Simulation summary

| Crystal | Symmetry | System | Functional | Result |
|---|---|---|---|---|
| InNi5Eu | R-3m | - | r2SCAN | L* 82; a* 0.00; b* 5; chroma C* 5 |
| FeRb3S3 | Cmce | - | HSE06 | calculated E_g^dir 2.80 eV |
| Y3BiO6 | Cmc21 | - | r2SCAN | shortest Bi–O distance 2.15 angstrom; shortest Y–O distance 2.23 angstrom |
| Sn4Au2Pt | C2/m | - | r2SCAN | average net Bader charge per Pt atom -1.06 e; average net Bader charge per Au atom -0.81 e; average net Bader charge per Sn atom 0.67 e |
| thallium dihydrogen arsenate | I-42d | - | r2SCAN | electron effective mass in the ab plane 1.5 m₀; m_e*[001] 0.86 m₀ |
| NaTlGeF6 | P312 | - | r2SCAN | electron effective mass 0.66 m₀ |
| magnesium iodate | P21 | - | r2SCAN | elastic stiffness constant C46 0.4 GPa |
| Pd2CoLa8 | C2/m | - | r2SCAN | elastic stiffness constant C44 18.8 GPa; elastic stiffness constant C55 15.6 GPa; elastic stiffness constant C66 10.1 GPa; elastic stiffness constant C15 -3.0 GPa; elastic stiffness constant C25 -1.9 GPa; elastic stiffness constant C35 2.3 GPa |
| MnK2Cl4F2 | C2/m | - | r2SCAN+U | K 3p orbital occupancy per atom 6.0; centroid of the occupied K 3p PDOS (E_VBM = 0) -11.33 eV; Mn 3d orbital occupancy per atom 4.9; centroid of the occupied Mn 3d PDOS (E_VBM = 0) -4.02 eV; Cl 3p orbital occupancy per atom 5.5; centroid of the occupied Cl 3p PDOS (E_VBM = 0) -1.55 eV |
| LaMg2Ga2 | I4/mmm | - | r2SCAN | product of resistivity and electron mean free path along the least favourable axis 26.1 ×10⁻¹⁶ Ω m² |
| RuFe3Sc2 | R-3m | - | r2SCAN | mean atomic volume 15.1 A^3/atom |
| ordered Rb0.75Li0.25Si | Pnma | - | r2SCAN | E_hull 0.0 meV atom⁻¹; energy of cohesion 2.98 eV atom⁻¹; mass per unit volume 2.50 g/cc |
| MoBi3O7 | C2 | - | r2SCAN+U | Mo spin moment magnitude (with SOC) 0.48 μ_B |
| C13H13CuN3O3 | P21 | - | r2SCAN+rVV10 | shortest H–O distance 0.97 angstrom; shortest H–C distance 1.08 angstrom; nearest-neighbour N–N distance 1.14 angstrom; shortest C–O distance 1.26 angstrom; nearest-neighbour C–C distance 1.37 angstrom; shortest Cu–O distance 1.94 angstrom |
| Fe5W | P4/mmm | - | r2SCAN | bulk modulus 194 GPa |
| NpSbTe | P4/nmm | Mössbauer signal from 121Sb nuclei | r2SCAN+rVV10 | isomer shift (IS) at the Sb site relative to InSb -0.89 mm/s; Sb quadrupole coupling constant 18.87 mm/s; zz component of the Sb electric-field-gradient tensor in its principal axis system -43.0 ×10²¹ V/m²; η_Q(Sb) 0.02 |
| Ag2YLaSb4 | P4mm | Mössbauer signal from 121Sb nuclei | r2SCAN+rVV10 | mean IS (vs. InSb) -0.05 mm/s |
| PrCo2In | Pmma | - | r2SCAN | D(E_F) 0.51 per eV per atom |
| Ag4GeTe3 | Cc | - | r2SCAN+rVV10 | Ag 4d orbital occupancy per atom 9.9; centroid of the occupied Ag 4d PDOS (E_VBM = 0) -4.44 eV; Ge 4s orbital occupancy per atom 1.8; centroid of the occupied Ge 4s PDOS (E_VBM = 0) -7.72 eV; Ge 4p orbital occupancy per atom 2.4; Te 5s orbital occupancy per atom 1.8 |
| C4H3N3O4Zn | Pca21 | - | r2SCAN+rVV10 shifted to the HSE06 gap | static refractive index n(0) 1.79; optical permittivity ε_opt 3.19; index of refraction at 589 nm 1.88; optical birefringence (λ → ∞) 0.197; Δn at 589 nm 0.252; Abbe number (ν_d) 8.5 |
| Mn5MoW2B2 | P4/mbm | - | r2SCAN | W 5d orbital occupancy per atom 4.9; mean energy of the filled tungsten 5d states measured from the Fermi level -2.93 eV; Mo 4d orbital occupancy per atom 5.3; mean energy of the filled molybdenum 4d states measured from the Fermi level -3.13 eV; Mn 3d orbital occupancy per atom 5.8; mean energy of the filled manganese 3d states measured from the Fermi level -2.51 eV |
| Al3Rh7 | C2/m | - | r2SCAN | Rh 4d orbital occupancy per atom 8.3; mean energy of the filled rhodium 4d states measured from the Fermi level -2.71 eV; Al 3p orbital occupancy per atom 2.0; mean energy of the filled aluminum 3p states measured from the Fermi level -3.85 eV |
| CdCaCs2Br6 | P-3m1 | - | r2SCAN+rVV10 shifted to the HSE06 gap | static refractive index n(0) 1.80; optical permittivity ε_opt 3.24; index of refraction at 589 nm 1.84; optical birefringence (λ → ∞) 0.002; Δn at 589 nm 0.000; Abbe number (ν_d) 31 |
| Tl2PuI2Br4 | Immm | - | r2SCAN+rVV10 | shortest Pu–Br distance 2.73 angstrom; shortest Pu–I distance 3.00 angstrom; shortest Tl–Br distance 3.44 angstrom |
| BiCa2Cs2Sb | P4mm | - | r2SCAN+rVV10 | electron effective mass in the ab plane 0.21 m₀; m_e*[001] 0.27 m₀ |
| RuCo2WP4 | P-6m2 | - | r2SCAN | plasma frequency 3.48 eV; root-mean-square Fermi velocity 3.78 ×10⁵ m/s; ρ_0λ product 16.7 ×10⁻¹⁶ Ω m²; ω_p,min 1.99 eV; largest intraband plasma frequency 4.02 eV; ρλ product along the best axis 12.7 ×10⁻¹⁶ Ω m² |
| PtRh3Y2Si4 | P-4m2 | - | r2SCAN | formation energy -1.12 eV atom⁻¹ |
| Cr2USi2 | I4/mmm | - | r2SCAN | product of resistivity and electron mean free path along the least favourable axis 49.5 ×10⁻¹⁶ Ω m²; spin polarisation of the current -39 % |
| Sn2CuSc6 | P-62m | - | r2SCAN | shortest Sc–Cu distance 2.68 angstrom; shortest Sc–Sn distance 3.04 angstrom |
| Y4Ca2Sb3N2 | I4/mmm | - | r2SCAN+rVV10 | mean atomic volume 24.8 A^3/atom |
| InAu2Ca | P63/mmc | - | r2SCAN | plasma frequency 5.63 eV; root-mean-square Fermi velocity 8.49 ×10⁵ m/s; ρ_0λ product 14.0 ×10⁻¹⁶ Ω m²; ω_p,min 4.46 eV; largest intraband plasma frequency 6.13 eV; ρλ product along the best axis 12.1 ×10⁻¹⁶ Ω m² |
| Na2H4Te2O7 | P-1 | - | r2SCAN | elastic stiffness constant C44 13.3 GPa; elastic stiffness constant C55 20.5 GPa; elastic stiffness constant C66 14.6 GPa; elastic stiffness constant C14 -6.2 GPa; elastic stiffness constant C15 3.1 GPa; elastic stiffness constant C16 -3.5 GPa |